DFT results

Ti3VIn2 [Amm2] | r2SCAN meta-GGA (remark: doubtful) | mean distance from Ti to its 4 nearest neighbours: 2.750 Å
alpha-TiO | r2SCAN meta-GGA | mean distance from Ti to its 4 nearest neighbours: 2.077 Å
Zr3Ti2O5 [C2/m] | r2SCAN meta-GGA | mean distance from Ti to its 4 nearest neighbours: 2.165 Å | mean distance from Zr to its 4 nearest neighbours: 2.202 Å